Relaxed structures from a DFT study of As on Ga's site at the P core of the 30° Shockley partial in GaP (F-43m)

They can include metastable forms and reference structures, such as a clean host or a free molecule. Learned potentials proposed many of the starting structures, and made any amorphous part.

The defect in the dipole's cell (AsGa287P288, charge -1, net moment 1 μB), relaxed in r2SCAN:
576
Lattice="20.6184 -18.908 0.9328 19.5518 18.908 -0.8187 0 0 15.4207" pbc="T T T"
P 12.017 9.055 -0.349
Ga 27.626 9.855 -0.273
P 16.53 5.896 -0.178
Ga 25.442 6.683 -0.194
P 18.744 9.036 -0.155
P 25.417 9.041 -0.198
Ga 14.263 9.828 -0.226
P 14.29 12.193 -0.197
P 21.067 2.744 -0.066
Ga 16.586 3.536 -0.114
Ga 23.285 3.534 -0.091
P 23.224 5.893 -0.143
Ga 18.763 6.676 -0.144
Ga 20.974 9.823 -0.148
P 20.985 12.183 -0.113
Ga 16.534 12.971 -0.123
Ga 23.211 12.976 -0.141
P 23.253 15.335 -0.066
Ga 21.177 0.386 0.047
P 16.597 15.331 -0.037
Ga 18.84 16.131 -0.009
P 12.303 -0.404 0.127
Ga 14.523 0.403 0.068
Ga 25.827 -2.745 0.23
Ga 12.423 -2.791 0.306
Ga 10.289 -5.942 0.43
P 10.249 -3.604 0.412
P 30.427 -3.447 0.388
Ga 30.409 -5.834 0.479
P 8.071 -6.711 0.574
Ga 5.923 -2.768 0.695
Ga 32.696 -2.702 0.829
P 6.084 -0.404 0.87
Ga 3.887 0.397 0.925
P 39.635 -0.41 1.079
Ga 37.437 0.394 1.13
P 32.868 -0.356 1.233
P 4.079 2.763 1.159
Ga 6.343 3.532 1.223
P 6.39 5.902 1.32
Ga 33.165 3.601 1.444
P 10.911 2.794 1.529
P 33.202 5.949 1.479
Ga 8.638 6.669 1.485
P 30.952 2.886 1.61
P 13.149 5.893 1.65
Ga 28.759 6.738 1.611
P 28.742 9.083 1.631
Ga 10.895 9.863 1.555
Ga 13.186 3.528 1.715
P 26.559 5.906 1.724
Ga 15.393 6.674 1.734
P 15.385 9.038 1.715
Ga 24.308 9.826 1.74
P 9.146 -0.49 1.757
P 17.714 2.743 1.836
P 24.404 2.749 1.839
Ga 19.94 3.529 1.848
Ga 26.614 3.544 1.777
P 19.883 5.888 1.791
Ga 22.108 6.676 1.784
P 22.085 9.035 1.776
Ga 17.624 9.821 1.769
P 17.644 12.183 1.806
P 24.311 12.185 1.773
Ga 19.878 12.973 1.824
P 28.886 -0.391 1.882
Ga 24.533 0.39 1.937
P 19.935 15.334 1.907
Ga 22.17 16.136 1.887
P 15.617 -0.407 2.018
P 22.322 -0.404 1.973
Ga 17.836 0.387 1.981
P 18.012 -16.145 2.127
Ga 20.238 -15.348 2.097
P 20.234 -3.546 2.109
Ga 15.759 -2.766 2.131
Ga 22.457 -2.761 2.111
As 11.232 0.41 2.092
P 20.299 -12.986 2.17
Ga 15.866 -12.186 2.224
Ga 22.531 -12.199 2.181
P 15.871 -9.83 2.246
P 22.552 -9.836 2.206
Ga 24.788 -9.055 2.248
Ga 18.09 -9.048 2.207
P 18.069 -6.689 2.19
P 24.78 -6.691 2.221
Ga 20.292 -5.905 2.175
P 13.555 -3.568 2.224
P 26.973 -3.535 2.198
Ga 29.205 -2.709 2.239
Ga 30.939 0.628 2.242
Ga 13.605 -5.925 2.259
Ga 27.015 -5.896 2.288
P 29.28 -9.857 2.387
Ga 11.41 -9.046 2.358
P 11.384 -6.689 2.368
P 31.535 -6.664 2.442
Ga 9.21 -2.757 2.37
Ga 6.977 -5.927 2.525
P 7.007 -3.576 2.591
Ga 33.788 -5.91 2.653
P 33.841 -3.548 2.738
Ga 36.108 -2.779 2.831
Ga 7.279 0.41 2.837
P 2.779 -0.402 2.852
Ga 0.569 0.398 2.913
P 36.335 -0.42 3.037
Ga 34.144 0.359 3.131
P 7.472 2.75 3.179
P 34.25 2.749 3.328
P 9.773 5.843 3.447
Ga 32.094 6.729 3.419
Ga 9.747 3.453 3.463
Ga 29.885 3.699 3.548
P 29.857 6.022 3.539
P 12.015 9.045 3.509
Ga 12.009 6.665 3.557
Ga 14.259 9.828 3.632
Ga 27.632 9.836 3.581
P 14.322 2.717 3.687
P 27.726 2.759 3.697
Ga 16.565 3.516 3.74
P 16.519 5.88 3.677
P 23.227 5.891 3.709
Ga 18.755 6.667 3.711
Ga 25.445 6.684 3.657
P 18.74 9.029 3.699
P 25.416 9.04 3.657
Ga 20.971 9.819 3.707
P 14.282 12.196 3.66
P 20.985 12.181 3.742
Ga 16.526 12.971 3.735
Ga 23.212 12.974 3.717
Ga 27.801 0.376 3.825
P 21.07 2.743 3.783
Ga 23.285 3.532 3.76
P 16.583 15.332 3.826
P 23.261 15.336 3.794
Ga 18.827 16.131 3.846
P 18.992 -0.404 3.901
P 25.605 -0.404 3.902
Ga 14.489 0.364 3.948
Ga 21.201 0.385 3.886
P 21.342 -16.14 4.016
Ga 23.585 -15.349 4.025
Ga 19.109 -2.762 4.024
Ga 16.906 -15.353 4.07
P 16.965 -12.988 4.136
P 23.646 -12.984 4.109
Ga 19.187 -12.2 4.104
P 19.202 -9.837 4.13
Ga 21.43 -9.052 4.13
P 21.414 -6.691 4.11
Ga 16.95 -5.912 4.116
Ga 23.645 -5.91 4.134
P 16.897 -3.553 4.053
P 23.589 -3.551 4.06
Ga 25.818 -2.754 4.092
Ga 25.889 -12.204 4.172
P 25.917 -9.834 4.19
Ga 14.758 -9.056 4.183
P 14.737 -6.704 4.173
P 28.172 -6.665 4.242
P 30.44 -3.444 4.239
Ga 12.462 -2.885 4.2
P 12.319 -0.559 4.17
P 12.54 -9.835 4.254
Ga 28.16 -9.044 4.29
Ga 10.264 -5.915 4.319
Ga 30.413 -5.832 4.332
P 10.226 -3.543 4.347
P 8.063 -6.724 4.436
Ga 5.939 -2.781 4.559
Ga 32.731 -2.733 4.67
P 6.137 -0.415 4.734
Ga 31.005 0.625 4.722
Ga 3.917 0.399 4.788
P 39.598 -0.407 4.931
Ga 37.392 0.395 5.002
P 4.082 2.765 5.019
P 33.053 -0.413 5.076
Ga 6.336 3.547 5.099
P 6.389 5.911 5.18
Ga 33.184 3.606 5.274
P 33.208 5.952 5.325
Ga 8.643 6.661 5.344
P 30.986 2.87 5.426
Ga 10.893 9.862 5.41
P 10.934 2.64 5.474
P 13.144 5.864 5.511
Ga 28.754 6.736 5.493
P 28.742 9.077 5.498
Ga 13.178 3.49 5.588
Ga 26.604 3.544 5.612
P 19.883 5.887 5.644
P 26.554 5.905 5.579
Ga 15.386 6.661 5.59
Ga 22.108 6.67 5.636
P 15.381 9.028 5.568
P 22.079 9.028 5.63
Ga 17.62 9.813 5.623
Ga 24.301 9.811 5.596
P 24.293 12.164 5.634
P 29.061 -0.34 5.728
P 17.721 2.742 5.684
P 24.397 2.747 5.694
Ga 19.945 3.528 5.699
P 17.641 12.175 5.657
Ga 19.874 12.968 5.677
Ga 22.156 16.135 5.738
P 15.69 -0.419 5.842
P 22.302 -0.407 5.837
Ga 17.885 0.386 5.817
Ga 24.503 0.388 5.813
P 19.926 15.329 5.755
P 18.001 -16.143 5.984
Ga 20.23 -15.347 5.953
P 20.295 -12.984 6.025
Ga 22.528 -12.196 6.036
P 18.069 -6.69 6.046
Ga 20.29 -5.906 6.03
P 20.232 -3.548 5.965
Ga 15.792 -2.779 5.982
Ga 22.453 -2.763 5.967
Ga 15.87 -12.185 6.076
P 15.872 -9.831 6.103
P 22.552 -9.832 6.062
Ga 18.091 -9.048 6.062
Ga 24.789 -9.049 6.107
P 24.786 -6.683 6.077
Ga 13.632 -5.971 6.125
Ga 27.024 -5.884 6.143
P 13.611 -3.626 6.092
P 26.994 -3.517 6.051
Ga 29.233 -2.676 6.087
Ga 11.157 0.33 6.065
P 29.281 -9.864 6.241
Ga 11.422 -9.091 6.195
P 11.415 -6.75 6.19
P 31.531 -6.665 6.298
Ga 6.957 -5.968 6.389
Ga 9.167 -2.896 6.387
Ga 33.783 -5.909 6.517
P 6.954 -3.624 6.475
P 33.827 -3.546 6.614
Ga 36.089 -2.767 6.694
P 2.75 -0.401 6.682
Ga 0.553 0.401 6.743
Ga 7.072 0.395 6.76
P 36.264 -0.403 6.921
Ga 34.056 0.421 7.047
P 7.456 2.731 7.036
P 9.155 -0.612 7.104
P 34.234 2.786 7.193
Ga 9.755 3.443 7.331
P 9.767 5.835 7.306
Ga 32.094 6.708 7.275
Ga 29.891 3.589 7.384
P 29.873 5.945 7.387
Ga 12.006 6.66 7.41
P 12.014 9.041 7.362
Ga 27.624 9.831 7.44
P 14.37 2.734 7.545
P 27.706 2.772 7.543
P 16.532 5.893 7.532
Ga 25.441 6.674 7.516
P 25.413 9.03 7.513
Ga 14.258 9.821 7.485
P 14.285 12.187 7.512
Ga 27.875 0.42 7.62
P 21.069 2.742 7.64
Ga 16.594 3.535 7.594
Ga 23.285 3.532 7.617
P 23.223 5.889 7.566
Ga 18.763 6.674 7.566
P 18.74 9.032 7.555
Ga 20.969 9.816 7.563
P 20.972 12.175 7.599
Ga 16.528 12.967 7.586
Ga 23.195 12.963 7.575
P 25.66 -0.392 7.731
P 16.587 15.328 7.67
P 23.218 15.321 7.652
Ga 18.827 16.13 7.697
P 18.988 -0.404 7.769
Ga 14.628 0.388 7.763
Ga 21.193 0.385 7.753
P 21.337 -16.14 7.868
Ga 16.902 -15.346 7.93
Ga 23.578 -15.345 7.883
P 16.905 -3.556 7.918
P 23.594 -3.543 7.914
Ga 19.114 -2.762 7.885
Ga 25.825 -2.744 7.94
P 12.478 -0.459 7.858
P 16.961 -12.983 7.995
P 23.643 -12.982 7.962
Ga 19.184 -12.196 7.961
Ga 25.888 -12.208 8.035
P 19.202 -9.833 7.987
P 25.916 -9.837 8.048
Ga 14.758 -9.073 8.048
Ga 21.429 -9.048 7.986
P 14.745 -6.722 8.047
P 21.415 -6.686 7.966
Ga 16.953 -5.915 7.977
Ga 23.646 -5.904 7.988
Ga 12.497 -2.828 8.002
P 12.538 -9.852 8.113
Ga 28.159 -9.048 8.144
P 28.168 -6.668 8.097
P 30.426 -3.447 8.099
Ga 10.323 -6.07 8.157
Ga 30.408 -5.833 8.189
P 10.35 -3.759 8.171
P 8.073 -6.738 8.291
Ga 5.875 -2.784 8.425
Ga 32.696 -2.701 8.538
P 5.92 -0.415 8.614
Ga 3.767 0.414 8.666
P 39.612 -0.409 8.772
Ga 37.42 0.395 8.83
P 32.871 -0.355 8.942
P 4.059 2.768 8.88
Ga 6.337 3.521 8.966
P 6.386 5.893 9.041
Ga 33.165 3.6 9.156
P 33.201 5.949 9.193
Ga 8.639 6.658 9.2
P 10.986 2.684 9.321
P 30.952 2.885 9.322
Ga 28.759 6.726 9.322
P 28.747 9.068 9.344
Ga 10.892 9.86 9.264
P 9.223 -0.621 9.384
Ga 13.21 3.523 9.435
P 13.161 5.888 9.362
P 26.558 5.9 9.435
Ga 15.398 6.676 9.445
P 15.386 9.038 9.425
P 17.729 2.748 9.544
Ga 26.612 3.539 9.488
P 19.887 5.891 9.501
Ga 22.11 6.674 9.494
P 22.083 9.032 9.486
Ga 17.622 9.82 9.48
Ga 24.305 9.817 9.45
P 17.636 12.18 9.516
P 24.302 12.171 9.483
Ga 19.867 12.968 9.536
P 28.886 -0.389 9.593
P 24.402 2.747 9.55
Ga 19.949 3.533 9.556
P 19.91 15.328 9.617
Ga 22.135 16.132 9.602
P 15.695 -0.406 9.721
P 22.32 -0.403 9.69
Ga 11.319 0.356 9.721
Ga 17.888 0.392 9.69
Ga 24.531 0.389 9.651
P 18.004 -16.144 9.836
Ga 20.227 -15.344 9.806
P 20.236 -3.544 9.826
Ga 15.793 -2.766 9.84
Ga 22.458 -2.76 9.824
P 20.293 -12.983 9.88
Ga 15.866 -12.189 9.941
Ga 22.525 -12.195 9.891
P 22.548 -9.833 9.917
Ga 18.09 -9.047 9.921
P 18.07 -6.688 9.908
P 24.777 -6.688 9.933
Ga 20.292 -5.904 9.889
P 13.598 -3.579 9.934
P 26.972 -3.532 9.908
Ga 29.205 -2.707 9.949
P 15.871 -9.834 9.97
Ga 24.785 -9.052 9.962
Ga 13.625 -5.937 9.973
Ga 27.013 -5.893 9.997
Ga 9.214 -2.912 10.044
Ga 30.941 0.627 9.953
P 29.278 -9.865 10.095
Ga 11.432 -9.108 10.068
P 11.431 -6.775 10.079
P 31.533 -6.666 10.151
Ga 6.967 -5.948 10.237
P 6.982 -3.601 10.301
Ga 33.786 -5.912 10.362
P 33.839 -3.549 10.448
Ga 36.106 -2.779 10.542
Ga 7.226 0.332 10.487
P 2.677 -0.408 10.567
Ga 0.499 0.403 10.623
P 36.336 -0.42 10.748
Ga 34.145 0.36 10.844
P 7.507 2.685 10.875
P 34.247 2.75 11.041
Ga 32.098 6.723 11.142
Ga 9.781 3.445 11.175
P 9.772 5.841 11.153
P 12.016 9.048 11.217
Ga 29.886 3.698 11.261
P 29.858 6.021 11.253
Ga 12.009 6.668 11.261
Ga 14.259 9.83 11.341
Ga 27.634 9.836 11.29
P 14.365 2.746 11.401
P 27.726 2.759 11.409
P 16.533 5.895 11.387
P 23.228 5.891 11.421
Ga 18.765 6.676 11.421
Ga 25.446 6.684 11.369
P 18.744 9.035 11.409
P 25.419 9.039 11.367
Ga 20.972 9.821 11.417
P 14.281 12.197 11.371
Ga 16.525 12.972 11.447
Ga 23.205 12.972 11.425
Ga 27.801 0.376 11.538
P 21.071 2.745 11.497
Ga 16.591 3.536 11.451
Ga 23.286 3.532 11.473
P 20.981 12.18 11.451
P 16.579 15.332 11.539
P 23.244 15.33 11.494
P 18.991 -0.399 11.635
P 25.604 -0.403 11.616
Ga 14.544 0.392 11.61
Ga 21.2 0.388 11.609
Ga 18.82 16.131 11.563
P 21.323 -16.138 11.726
Ga 23.566 -15.341 11.742
Ga 19.111 -2.757 11.744
P 12.36 -0.416 11.703
Ga 16.903 -15.353 11.783
P 23.638 -12.979 11.819
Ga 19.185 -12.199 11.818
P 19.201 -9.836 11.845
Ga 21.428 -9.05 11.843
P 21.413 -6.689 11.824
Ga 16.951 -5.904 11.835
Ga 23.644 -5.907 11.846
P 16.898 -3.545 11.779
P 23.588 -3.548 11.774
Ga 12.456 -2.78 11.837
Ga 25.817 -2.753 11.804
P 16.964 -12.989 11.851
Ga 25.885 -12.209 11.889
P 25.916 -9.836 11.9
Ga 14.757 -9.047 11.906
P 14.736 -6.69 11.903
P 28.17 -6.661 11.948
P 30.441 -3.443 11.949
P 12.545 -9.843 11.987
Ga 28.156 -9.039 11.992
Ga 10.303 -5.97 11.991
Ga 30.413 -5.831 12.041
P 10.287 -3.634 11.984
P 8.078 -6.726 12.139
Ga 5.91 -2.76 12.264
Ga 32.732 -2.733 12.382
P 6.019 -0.4 12.401
Ga 31.008 0.624 12.435
Ga 3.842 0.397 12.469
P 39.584 -0.408 12.662
Ga 37.384 0.393 12.724
P 4.069 2.759 12.718
P 33.057 -0.413 12.79
Ga 6.345 3.497 12.791
P 6.391 5.881 12.879
Ga 33.185 3.607 12.991
P 33.209 5.954 13.048
Ga 8.631 6.681 13.031
P 30.987 2.87 13.138
Ga 10.893 9.866 13.116
P 9.064 -0.563 13.218
P 10.967 2.71 13.174
P 13.16 5.894 13.216
Ga 28.755 6.744 13.205
P 28.744 9.087 13.211
Ga 13.194 3.528 13.285
Ga 26.605 3.548 13.325
P 26.556 5.909 13.292
Ga 15.398 6.679 13.298
Ga 22.11 6.675 13.348
P 15.389 9.041 13.279
P 22.084 9.033 13.34
Ga 17.626 9.821 13.334
Ga 24.305 9.82 13.304
P 24.303 12.175 13.336
P 29.063 -0.34 13.439
P 17.723 2.749 13.401
P 24.397 2.749 13.407
Ga 19.947 3.531 13.413
P 19.886 5.89 13.356
P 17.646 12.182 13.369
Ga 19.878 12.972 13.388
Ga 22.165 16.136 13.447
Ga 17.854 0.393 13.544
Ga 24.501 0.39 13.529
P 19.933 15.332 13.467
P 15.641 -0.397 13.571
P 22.299 -0.405 13.557
Ga 11.112 0.363 13.565
P 17.997 -16.145 13.697
Ga 20.224 -15.347 13.667
P 20.294 -12.984 13.738
Ga 22.526 -12.195 13.749
Ga 20.289 -5.904 13.745
P 20.23 -3.545 13.684
Ga 15.769 -2.756 13.696
Ga 22.452 -2.761 13.682
Ga 15.87 -12.182 13.792
P 15.871 -9.827 13.821
P 22.553 -9.831 13.773
Ga 18.091 -9.045 13.777
Ga 24.79 -9.048 13.816
P 18.067 -6.686 13.763
P 24.787 -6.682 13.787
Ga 13.607 -5.902 13.83
P 13.561 -3.535 13.785
P 26.995 -3.517 13.761
Ga 29.234 -2.676 13.798
P 29.275 -9.849 13.941
Ga 11.421 -9.066 13.92
P 11.406 -6.72 13.919
Ga 27.025 -5.883 13.852
Ga 9.171 -2.768 13.904
P 31.531 -6.662 14.008
Ga 6.966 -5.937 14.085
Ga 33.783 -5.907 14.228
P 6.98 -3.597 14.152
P 33.828 -3.545 14.327
Ga 36.091 -2.767 14.41
P 2.76 -0.403 14.405
Ga 7.273 0.339 14.374
Ga 0.564 0.399 14.469
P 36.267 -0.404 14.645
P 7.472 2.71 14.733
Ga 34.058 0.419 14.764
P 34.236 2.783 14.907
Ga 9.711 3.52 14.963
P 9.759 5.892 14.992
Ga 32.09 6.726 14.993
Ga 29.892 3.594 15.095
P 29.873 5.952 15.098
Ga 12.008 6.678 15.11
Ga 27.877 0.422 15.33
P 14.354 2.75 15.254
P 27.708 2.775 15.254
P 25.664 -0.392 15.441
P 18.964 -0.402 15.488
P 21.342 -16.141 15.577
Ga 16.904 -15.348 15.644
Ga 23.584 -15.348 15.586
P 16.883 -3.545 15.63
P 23.597 -3.543 15.625
Ga 19.099 -2.759 15.597
P 16.964 -12.985 15.706
P 23.646 -12.984 15.672
Ga 19.187 -12.198 15.674
Ga 25.893 -12.214 15.731
P 19.205 -9.835 15.698
Ga 21.432 -9.049 15.697
P 14.725 -6.692 15.746
P 21.418 -6.688 15.677
Ga 16.942 -5.905 15.688
Ga 23.649 -5.904 15.699
P 12.53 -9.827 15.839
P 25.918 -9.841 15.752
Ga 14.749 -9.049 15.754
P 28.169 -6.667 15.807
Ga 28.159 -9.046 15.852
